DFT results

Ni$_2$Rh$_7$Ir$_2$ [P$\bar{1}$, #2]; r²SCAN; nearest neighbours (Ni–Ni) 2.60 Å; nearest neighbours (Ni–Rh) 2.62 Å; nearest neighbours (Rh–Ir) 2.62 Å; nearest neighbours (Rh–Rh) 2.63 Å
Zr$_3$VFe$_4$ [P4/mmm, #123]; r²SCAN; nearest neighbours (V–Fe) 2.61 Å; nearest neighbours (Zr–Fe) 2.74 Å
LaCoPdSi$_2$ [I$\bar{4}$m2, #119]; r²SCAN; nearest neighbours (Co–Si) 2.42 Å; nearest neighbours (Pd–Si) 2.42 Å; nearest neighbours (La–Si) 3.22 Å
Hf3FeRh2 [P4/mmm]; r²SCAN; nearest neighbours (Hf–Fe) 2.75 Å; nearest neighbours (Hf–Rh) 2.78 Å
SrPdGeO5 [C2/c]; r²SCAN; nearest neighbours (Ge–O) 1.76 Å; nearest neighbours (Pd–O) 1.96 Å; nearest neighbours (Sr–O) 2.37 Å
Fe$_7$Ni$_3$ [C2/m, #12]; r²SCAN; nearest neighbours (Fe–Ni) 2.43 Å; nearest neighbours (Fe–Fe) 2.45 Å
C$_{12}$H$_{12}$N$_4$S$_2$ [P$\bar{1}$, #2]; r²SCAN+rVV10; nearest neighbours (H–N) 1.02 Å; nearest neighbours (C–H) 1.08 Å; nearest neighbours (C–N) 1.31 Å; nearest neighbours (C–C) 1.38 Å; nearest neighbours (C–S) 1.67 Å
Cu$_2$FeCl$_6$ [P$\bar{1}$, #2]; r²SCAN+U+rVV10; nearest neighbours (Cu–Cl) 2.18 Å; nearest neighbours (Fe–Cl) 2.21 Å
Mg$_2$Ni$_6$B [Fm$\bar{3}$m, #225]; r²SCAN; nearest neighbours (Ni–B) 1.93 Å; nearest neighbours (Mg–Ni) 2.61 Å
Zr$_2$S [P6$_3$/mmc, #194]; r²SCAN; nearest neighbours (Zr–S) 2.65 Å
MgZn$_6$Ga$_6$ [Immm, #71]; r²SCAN; nearest neighbours (Zn–Zn) 2.59 Å; nearest neighbours (Ga–Ga) 2.60 Å; nearest neighbours (Zn–Ga) 2.70 Å; nearest neighbours (Mg–Ga) 2.87 Å
BaNi5P2 [Immm]; r²SCAN; nearest neighbours (Ni–P) 2.19 Å; nearest neighbours (Ba–Ni) 3.23 Å
Sc8GaSn2 [C2/m]; r²SCAN; nearest neighbours (Sc–Ga) 2.73 Å; nearest neighbours (Sc–Sn) 2.92 Å
SrPd$_3$Zn$_9$ [C2/m, #12]; r²SCAN; nearest neighbours (Zn–Zn) 2.55 Å; nearest neighbours (Pd–Zn) 2.59 Å; nearest neighbours (Sr–Zn) 3.15 Å
LaIr$_2$PdAl$_4$ [R$\bar{3}$m, #166]; r²SCAN; nearest neighbours (Pd–Al) 2.51 Å; nearest neighbours (Ir–Al) 2.56 Å; nearest neighbours (La–Al) 3.18 Å
LiAgS$_4$O$_{14}$ [P$\bar{1}$, #2]; r²SCAN; nearest neighbours (S–O) 1.42 Å; nearest neighbours (Ag–O) 2.02 Å; nearest neighbours (Li–O) 2.07 Å
ordered Ga$_{0.8125}$Al$_{0.1875}$ [P1, #1]; r²SCAN; nearest neighbours (Ga–Ga) 2.68 Å; nearest neighbours (Ga–Al) 2.72 Å
Y$_2$SnGe$_2$ [P4/mbm, #127]; r²SCAN; nearest neighbours (Ge–Ge) 2.52 Å; nearest neighbours (Sn–Ge) 2.96 Å; nearest neighbours (Y–Ge) 2.98 Å
Rb$_3$YF$_6$ [I4/mmm, #139]; r²SCAN; nearest neighbours (Y–F) 2.15 Å; nearest neighbours (Rb–F) 2.60 Å
ZnGa$_3$ [Cmmm, #65]; r²SCAN; nearest neighbours (Ga–Ga) 2.87 Å; nearest neighbours (Zn–Zn) 2.87 Å
ScNb$_3$C$_4$ [Cmmm, #65]; r²SCAN; nearest neighbours (Nb–C) 2.22 Å; nearest neighbours (Sc–C) 2.27 Å
Ba3DyRu2O9 [P63/mmc]; r²SCAN; nearest neighbours (Ru–O) 1.93 Å; nearest neighbours (Dy–O) 2.21 Å; nearest neighbours (Ba–O) 2.85 Å
Sr$_2$AgSb$_2$ [C2/m, #12]; r²SCAN+rVV10; nearest neighbours (Ag–Sb) 2.70 Å; nearest neighbours (Sr–Sb) 3.31 Å
RaPtO3 [P63mc]; r²SCAN; nearest neighbours (Pt–O) 2.03 Å; nearest neighbours (Ra–O) 2.86 Å